Relaxed structures from a DFT study of Li on Mg's site next to N on O's site in MgO (Fm-3m)

They can include metastable forms, forms that only their symmetry keeps from distorting, and reference structures, such as a clean host or a free molecule. Many lattices were held, and may come from another functional. Learned potentials proposed many of the starting structures, and made any amorphous part.

A supercell with the defect (1 Li, 38 Mg, 1 N and 38 O atoms, charge +3, net moment 1 μB), relaxed in r2SCAN:
78
Lattice="-6.3057 4.2038 -6.3057 4.2038 6.3057 -6.3057 6.3057 -4.2038 -6.3057" pbc="T T T"
O 4.186 4.155 -14.715
Mg 6.301 4.203 -14.726
Mg 2.22 4.378 -14.692
O 2.087 6.33 -14.711
O 0.133 2.292 -12.909
O 4.197 2.1 -12.65
Mg 6.331 2.094 -12.6
O 8.444 2.124 -12.611
O 2.118 4.207 -12.6
Mg 4.226 4.207 -12.594
O 6.292 4.196 -12.602
O 0.002 6.314 -12.618
Mg 2.123 6.339 -12.587
O 4.204 6.291 -12.628
Mg -0.008 8.405 -12.597
Mg 2.225 2.128 -12.424
Mg -0.027 4.351 -12.448
Mg 6.313 -0.06 -10.6
O -0.007 0.04 -10.548
Mg 2.082 -0.008 -10.502
O 4.225 -0.003 -10.493
O 6.331 2.045 -10.471
O -2.07 2.116 -10.547
O 2.08 2.1 -10.476
Mg 4.251 2.075 -10.469
Mg 8.418 2.12 -10.53
Mg -2.131 4.21 -10.495
O -0.003 4.191 -10.482
Mg 2.127 4.221 -10.474
O 4.22 4.165 -10.513
Mg 6.308 4.194 -10.527
O -2.149 6.3 -10.466
Mg 0.023 6.336 -10.49
O 2.105 6.308 -10.513
Mg 4.206 6.271 -10.544
Mg -2.11 8.392 -10.522
O -0.027 8.418 -10.528
O 8.39 -0.056 -10.431
Mg -0.01 2.11 -10.358
O 4.134 -2.112 -8.425
Mg 4.113 -0.055 -8.402
Mg 0.02 0.022 -8.396
O 2.074 -0.008 -8.412
O 4.263 2.036 -8.403
Mg -2.105 2.12 -8.396
O -0.021 2.11 -8.379
Mg 2.113 2.094 -8.396
Mg 6.318 2.228 -8.4
Mg -4.254 4.057 -8.419
Mg 0.025 4.199 -8.391
O 2.111 4.183 -8.408
Mg 4.185 4.175 -8.424
O 6.312 4.195 -8.415
O -2.165 4.255 -8.407
O 4.207 6.235 -8.427
Mg -1.91 6.291 -8.414
O 0.042 6.295 -8.407
Mg 2.092 6.28 -8.408
O 6.445 -0.309 -8.212
N 7.018 -1.493 -7.785
Mg 4.12 -2.091 -6.356
O 2.113 2.096 -6.351
O -4.234 4.296 -6.356
Mg 4.203 6.224 -6.359
Mg 2.085 -0.006 -6.319
O 4.22 -0.008 -6.307
O -2.131 2.125 -6.317
Mg -0.021 2.093 -6.331
Mg 4.198 2.099 -6.321
Mg -2.105 4.205 -6.32
O 0.01 4.215 -6.325
Mg 2.109 4.2 -6.338
O 4.202 4.18 -6.306
Mg 2.064 2.091 -4.378
O 0.006 2.086 -4.284
O 2.091 0.038 -4.171
Mg -2.134 2.112 -4.236
Li -0.415 1.684 -2.538

A supercell with the defect (1 Li, 38 Mg, 1 N and 38 O atoms, charge +3, net moment 1 μB), relaxed in HSE06:
78
Lattice="-6.3057 4.2038 -6.3057 4.2038 6.3057 -6.3057 6.3057 -4.2038 -6.3057" pbc="T T T"
O 4.186 4.154 -14.715
Mg 6.302 4.203 -14.727
Mg 2.222 4.38 -14.691
O 2.087 6.331 -14.711
O 0.142 2.3 -12.924
O 4.197 2.1 -12.65
Mg 6.331 2.095 -12.599
O 8.445 2.125 -12.61
O 2.119 4.207 -12.6
Mg 4.225 4.207 -12.594
O 6.292 4.196 -12.601
O 0.002 6.315 -12.618
Mg 2.123 6.338 -12.586
O 4.204 6.291 -12.629
Mg -0.008 8.405 -12.596
Mg 2.228 2.129 -12.421
Mg -0.026 4.354 -12.444
Mg 6.313 -0.06 -10.602
O -0.008 0.041 -10.548
Mg 2.082 -0.007 -10.503
O 4.225 -0.003 -10.492
O 6.332 2.044 -10.469
O -2.07 2.117 -10.548
O 2.079 2.1 -10.474
Mg 4.252 2.075 -10.468
Mg 8.418 2.121 -10.529
Mg -2.132 4.211 -10.494
O -0.004 4.191 -10.481
Mg 2.127 4.222 -10.475
O 4.22 4.164 -10.513
Mg 6.308 4.194 -10.527
O -2.151 6.301 -10.464
Mg 0.023 6.338 -10.489
O 2.105 6.309 -10.513
Mg 4.206 6.269 -10.546
Mg -2.111 8.392 -10.521
O -0.027 8.419 -10.528
O 8.389 -0.057 -10.429
Mg -0.01 2.111 -10.354
O 4.135 -2.112 -8.425
Mg 4.113 -0.056 -8.402
Mg 0.021 0.022 -8.396
O 2.074 -0.008 -8.412
O 4.266 2.035 -8.403
Mg -2.105 2.121 -8.395
O -0.022 2.11 -8.377
Mg 2.114 2.094 -8.396
Mg 6.318 2.232 -8.4
Mg -4.255 4.056 -8.419
Mg 0.025 4.199 -8.39
O 2.111 4.182 -8.408
Mg 4.184 4.175 -8.425
O 6.312 4.197 -8.415
O -2.167 4.257 -8.407
O 4.205 6.233 -8.428
Mg -1.907 6.291 -8.414
O 0.042 6.295 -8.407
Mg 2.091 6.279 -8.408
O 6.455 -0.324 -8.203
N 7.003 -1.497 -7.79
Mg 4.119 -2.09 -6.357
O 2.113 2.097 -6.351
O -4.235 4.298 -6.356
Mg 4.204 6.221 -6.359
Mg 2.085 -0.005 -6.319
O 4.22 -0.008 -6.307
O -2.132 2.126 -6.318
Mg -0.022 2.093 -6.33
Mg 4.198 2.099 -6.32
Mg -2.105 4.205 -6.321
O 0.01 4.216 -6.326
Mg 2.108 4.201 -6.338
O 4.201 4.18 -6.305
Mg 2.062 2.092 -4.38
O 0.004 2.086 -4.285
O 2.09 0.04 -4.169
Mg -2.134 2.113 -4.237
Li -0.417 1.671 -2.546

A supercell with the defect (1 Li, 38 Mg, 1 N and 38 O atoms, charge +3, net moment 1 μB), relaxed in PBEsol:
78
Lattice="-6.3057 4.2038 -6.3057 4.2038 6.3057 -6.3057 6.3057 -4.2038 -6.3057" pbc="T T T"
O 4.188 4.156 -14.714
Mg 6.301 4.203 -14.725
Mg 2.22 4.37 -14.691
O 2.087 6.329 -14.711
O 0.131 2.286 -12.917
O 4.2 2.102 -12.649
Mg 6.331 2.095 -12.6
O 8.444 2.124 -12.61
O 2.114 4.207 -12.601
Mg 4.226 4.209 -12.594
O 6.293 4.196 -12.601
O 0.001 6.316 -12.619
Mg 2.122 6.34 -12.588
O 4.203 6.291 -12.629
Mg -0.007 8.409 -12.6
Mg 2.226 2.129 -12.433
Mg -0.027 4.351 -12.449
Mg 6.312 -0.06 -10.595
O -0.007 0.04 -10.549
Mg 2.084 -0.007 -10.503
O 4.225 -0.003 -10.492
O 6.331 2.044 -10.47
O -2.069 2.115 -10.549
O 2.08 2.101 -10.478
Mg 4.249 2.076 -10.471
Mg 8.418 2.118 -10.528
Mg -2.13 4.21 -10.495
O -0.004 4.191 -10.481
Mg 2.126 4.22 -10.474
O 4.219 4.165 -10.513
Mg 6.309 4.194 -10.525
O -2.15 6.301 -10.466
Mg 0.021 6.337 -10.49
O 2.104 6.307 -10.514
Mg 4.205 6.27 -10.544
Mg -2.109 8.396 -10.523
O -0.026 8.419 -10.528
O 8.39 -0.055 -10.43
Mg -0.008 2.11 -10.363
O 4.137 -2.113 -8.425
Mg 4.117 -0.055 -8.402
Mg 0.019 0.021 -8.398
O 2.074 -0.008 -8.412
O 4.263 2.035 -8.403
Mg -2.105 2.121 -8.398
O -0.021 2.11 -8.379
Mg 2.113 2.093 -8.396
Mg 6.317 2.224 -8.4
Mg -4.254 4.068 -8.419
Mg 0.024 4.199 -8.39
O 2.111 4.182 -8.407
Mg 4.186 4.174 -8.423
O 6.312 4.197 -8.415
O -2.166 4.256 -8.407
O 4.206 6.237 -8.428
Mg -1.917 6.292 -8.414
O 0.042 6.295 -8.406
Mg 2.092 6.279 -8.408
O 6.443 -0.318 -8.218
N 7.019 -1.497 -7.789
Mg 4.123 -2.092 -6.355
O -4.232 4.297 -6.356
Mg 4.204 6.227 -6.359
Mg 2.086 -0.005 -6.318
O 4.222 -0.008 -6.307
O -2.13 2.125 -6.318
Mg -0.02 2.093 -6.33
O 2.112 2.096 -6.349
Mg 4.197 2.1 -6.318
Mg -2.103 4.204 -6.318
O 0.01 4.215 -6.324
Mg 2.108 4.2 -6.334
O 4.202 4.181 -6.306
Mg 2.062 2.091 -4.368
O 0.004 2.085 -4.28
O 2.092 0.038 -4.171
Mg -2.133 2.111 -4.235
Li -0.412 1.682 -2.535

A supercell with the defect (1 Li, 38 Mg, 1 N and 38 O atoms, charge +3, net moment 1 μB), relaxed in RPBE:
78
Lattice="-6.3057 4.2038 -6.3057 4.2038 6.3057 -6.3057 6.3057 -4.2038 -6.3057" pbc="T T T"
O 4.187 4.155 -14.714
Mg 6.299 4.203 -14.725
Mg 2.22 4.368 -14.692
O 2.087 6.328 -14.712
O 0.127 2.271 -12.915
O 4.199 2.103 -12.65
Mg 6.33 2.095 -12.599
O 8.445 2.124 -12.609
O 2.114 4.207 -12.602
Mg 4.227 4.21 -12.594
O 6.292 4.197 -12.6
O 0.002 6.315 -12.62
Mg 2.121 6.341 -12.589
O 4.203 6.291 -12.628
Mg -0.008 8.411 -12.602
Mg -0.025 4.347 -12.454
Mg 2.226 2.128 -12.436
Mg 6.311 -0.06 -10.588
O -0.006 0.04 -10.551
O -2.069 2.115 -10.551
Mg 2.086 -0.007 -10.504
O 4.224 -0.003 -10.492
O 6.331 2.042 -10.469
O 2.081 2.101 -10.479
Mg 4.247 2.077 -10.473
Mg 8.417 2.117 -10.528
Mg -2.129 4.21 -10.497
O -0.004 4.19 -10.484
Mg 2.125 4.221 -10.474
O 4.219 4.165 -10.513
Mg 6.31 4.194 -10.524
O -2.152 6.301 -10.464
Mg 0.019 6.336 -10.491
O 2.103 6.307 -10.514
Mg 4.205 6.271 -10.542
Mg -2.109 8.398 -10.523
O -0.027 8.419 -10.528
O 8.391 -0.056 -10.429
Mg -0.007 2.11 -10.37
O 4.136 -2.113 -8.424
Mg 4.119 -0.055 -8.402
Mg 0.018 0.021 -8.399
O 2.073 -0.008 -8.413
O 4.263 2.033 -8.402
Mg -2.105 2.122 -8.4
O -0.022 2.11 -8.38
Mg 2.113 2.093 -8.396
Mg 6.317 2.219 -8.4
Mg -4.253 4.074 -8.419
Mg 0.022 4.2 -8.39
O 2.111 4.182 -8.406
Mg 4.188 4.174 -8.421
O 6.312 4.198 -8.415
O -2.168 4.258 -8.408
O 4.208 6.241 -8.427
Mg -1.923 6.293 -8.414
O 0.04 6.295 -8.406
Mg 2.092 6.278 -8.407
O 6.438 -0.316 -8.233
N 7.035 -1.501 -7.794
Mg 4.126 -2.093 -6.355
O -4.231 4.298 -6.357
Mg 4.204 6.232 -6.359
Mg 2.087 -0.004 -6.316
O 4.224 -0.01 -6.308
O -2.129 2.126 -6.318
Mg -0.019 2.094 -6.328
O 2.112 2.096 -6.346
Mg 4.197 2.099 -6.316
Mg -2.102 4.204 -6.317
O 0.009 4.215 -6.322
Mg 2.108 4.2 -6.331
O 4.202 4.182 -6.306
Mg 2.063 2.091 -4.36
O 0.006 2.085 -4.275
O 2.092 0.04 -4.168
Mg -2.133 2.11 -4.235
Li -0.416 1.685 -2.531
